Computed values

monoclinic HfO2 in P21/c, interstitial N next to interstitial N, charge +1, spin 1/2, about C1 symmetry, nucleus: Hf with 7 O at 2.08 to 2.30 Å and 1 N at 2.39 Å, 3.27 Å from the atom with the most spin; HSE06 hybrid DFT (remark: this charge is never the stable one; the isotropic part lacks core polarization); isotropic ¹⁷⁷Hf hyperfine coupling a -6.13 MHz; axial ¹⁷⁷Hf hyperfine coupling b (A∥ = a + 2b) 1.45 MHz